DFT results

intermetallic LaIrSn (P31m)
functional: vdW-DF-cx
density of states N(E) averaged over approximately EF ± 0.4 eV: 0.591 states/eV per atom